compound & space group & system & functional & E_mix [meV/atom] & Ω (regular solution model) [eV per shared site] & net spin moment m_s [μB/atom] & volumetric mass density [g/cc] & relative volume deviation from Vegard's law [%] \\
\hline
Ni0.875Zn0.125WO4 & P2/c & random alloy & r2SCAN+U & 0.2 & 0.013 & 0.00 & 7.92 & -0.1 \\